{"formula": "monoclinic Zr₂Ta₃Ge₄", "sg": "P2₁/c", "case": "(010) surface, d_slab = 13.9 Å", "xc": "DFT-PBEsol", "work function Φ [eV]": 3.71}
{"formula": "Co5Cu", "sg": "P-6m2", "case": "(11-20) surface, 3.7 Å film", "xc": "DFT-PBEsol", "work function Φ [eV]": 4.52}
{"formula": "tetragonal Sc₂Ge", "sg": "P4/nmm", "case": "(001) surface, d_slab = 7.4 Å", "xc": "r2SCAN+rVV10", "work function Φ [eV]": 3.27}
{"formula": "PtGeSb", "sg": "P21/c", "case": "(001) surface, 11.7 Å film", "xc": "DFT-r2SCAN", "work function Φ [eV]": 4.66}
{"formula": "Hf2GaN", "sg": "R3m", "case": "(11-20) surface, 9.5 Å film", "xc": "DFT-r2SCAN", "work function Φ [eV]": 3.40}
{"formula": "tetragonal Sc₃Ru₂Au", "sg": "P4/mmm", "case": "(101) surface, d_slab = 12.3 Å", "xc": "DFT-PBEsol", "work function Φ [eV]": 3.44}
{"formula": "Fe₂Co₃Ni₂", "case": "slab model of the (100) surface, ~8 Å thick, indexed on the ordered crystal's axes, outermost Fe replaced by Ru", "xc": "DFT-PBEsol", "work function Φ [eV]": 4.46}
{"formula": "V5CoPt4", "sg": "P4/mmm", "case": "(110) surface, 5.6 Å film", "xc": "r2SCAN+rVV10", "work function Φ [eV]": 4.82}
{"formula": "Sc4PdCu2Ga", "sg": "R-3m", "case": "(10-10) surface, 6.6 Å film", "xc": "HISS", "work function Φ [eV]": 3.37}
{"formula": "monoclinic Zr₃Cr₂N₅", "sg": "C2/m", "case": "(100) surface, d_slab = 13.1 Å", "xc": "HSE12s", "work function Φ [eV]": 4.19}
{"formula": "tetragonal Zr₂AuZn", "sg": "P4/mmm", "case": "(110) surface, d_slab = 4.4 Å", "xc": "r2SCAN+SOC", "work function Φ [eV]": 3.80}
{"formula": "GeSbTe₃", "case": "As substitutional on Ge (As_Ge) in a sheet, x_As = 14.3%", "xc": "DFT-PBEsol", "remark": "doubtful", "work function Φ [eV]": 4.84}
{"formula": "face-centered cubic iridium", "case": "(311) surface, d_slab = 3.5 Å", "xc": "DFT-HSE06", "work function Φ [eV]": 5.13, "measured": "Ir (fcc, Fm-3m): work function = 5.03 eV (thermal work function)"}
{"formula": "monoclinic CoPd₂", "sg": "C2/m", "case": "(001) surface, d_slab = 17.8 Å", "xc": "DFT-r2SCAN", "work function Φ [eV]": 4.71}
{"formula": "tetragonal Ir₈Ni", "sg": "I4/mmm", "case": "(110) surface, d_slab = 11.4 Å", "xc": "DFT (LDA)", "work function Φ [eV]": 5.88}
{"formula": "orthorhombic Ni₂MoGe₃", "sg": "Pmc2₁", "case": "(110) surface, d_slab = 9.8 Å", "xc": "DFT-PBEsol", "work function Φ [eV]": 4.64}
{"formula": "Sr₅Sn₂", "case": "slab model of the (001) surface, approx. thickness 8 Å, In instead of the outermost Sn", "xc": "HSEsol", "remark": "doubtful: this k-mesh is coarse for a metal", "work function Φ [eV]": 2.95}
{"formula": "trigonal CuZnTe₂", "sg": "P3m1", "case": "(112̄0) surface, d_slab = 8.3 Å", "xc": "DFT-r2SCAN", "work function Φ [eV]": 5.43}
{"formula": "Ca3PdCu", "sg": "P21/m", "case": "(010) surface, 6.3 Å film", "xc": "GAM", "work function Φ [eV]": 2.62}
{"formula": "Pd5Au4Bi", "sg": "P4/mmm", "case": "(110) surface, 9.5 Å film", "xc": "WC", "remark": "doubtful", "work function Φ [eV]": 5.02}
{"formula": "hexagonal Mg₄Pd₂GaAl", "sg": "P6̄m2", "case": "(112̄0) surface, d_slab = 10.9 Å", "xc": "DFT-r2SCAN", "work function Φ [eV]": 4.25}
{"formula": "tetragonal Y₂Pd₂Al", "sg": "P4/mbm", "case": "(100) surface, d_slab = 11.1 Å", "xc": "optB88-vdW", "work function Φ [eV]": 3.34}
{"formula": "Au5CuBi4", "sg": "I4", "case": "(110) surface, 12.1 Å film", "xc": "DFT-PBEsol", "work function Φ [eV]": 4.34}
{"formula": "cubic ScZrZn₂", "sg": "Fm3̄m", "case": "(110) surface, d_slab = 4.7 Å", "xc": "DFT-r2SCAN", "work function Φ [eV]": 3.46}
{"formula": "tetragonal YZr₄Ru₅", "sg": "P4/mmm", "case": "(101) surface, d_slab = 9.6 Å", "xc": "DFT-PBEsol", "work function Φ [eV]": 3.64}
{"formula": "orthorhombic LaZnAl", "sg": "Imm2", "case": "(100) surface, d_slab = 6.9 Å", "xc": "DFT-PBEsol", "work function Φ [eV]": 3.41}
{"formula": "Mn4AuC2As", "sg": "P-6m2", "case": "(11-20) surface, 7.4 Å film", "xc": "DFT-r2SCAN", "work function Φ [eV]": 4.51}
{"formula": "monoclinic Y₂V₂O₇", "sg": "C2/m", "case": "(110) surface, d_slab = 5.3 Å", "xc": "DFT-PBEsol", "work function Φ [eV]": 3.22}
{"formula": "orthorhombic IrGe₄", "sg": "Ccce", "case": "(001) surface, d_slab = 5.7 Å", "xc": "DFT-PBEsol", "work function Φ [eV]": 4.20}
{"formula": "monoclinic InAuAs₂", "sg": "C2/m", "case": "(010) surface, d_slab = 5.5 Å", "xc": "DFT-PBEsol", "work function Φ [eV]": 3.94}
{"formula": "Na₂HfI₆", "case": "neutral Na vacancy (V_Na) in a sheet, 36-atom supercell", "xc": "DFT-HSE06", "work function Φ [eV]": 7.14}
{"formula": "cubic Ti₆Ga₂O", "sg": "Fm3̄m", "case": "(111) surface, d_slab = 18.5 Å", "xc": "DFT-HSE06", "remark": "doubtful", "work function Φ [eV]": 4.30}